Crystal & Symmetry & Case & Theory & EPC constant λ & Average distance an electron travels between collisions at 300 K [nm] \\
\hline
Ta3Pd & Pm-3n & - & DFT-r2SCAN & 1.130 & 2.110 \\
ScZrAl$_4$ & F$\bar{4}$3m & - & DFT-r2SCAN & 0.112 & 15.75 \\
W2IrPt & Cmmm & - & DFT-r2SCAN & 0.598 & 7.384 \\
Ag$_3$Al & Pmm2 & - & DFT-PBEsol & 0.358 & 15.21 \\
ZrV$_2$C$_2$ & Immm & - & DFT-r2SCAN & 0.236 & 10.21 \\
LaZnSi & Pmmm & - & DFT-r2SCAN & 0.819 & 2.771 \\
FeB-type TiSi & Pnma & +0.5% biaxial strain in the (001) plane & DFT-PBEsol & 0.115 & 15.64 \\
ordered TiGe$_{0.5}$Si$_{0.5}$ & Pmma & - & DFT-r2SCAN & 0.162 & 12.71 \\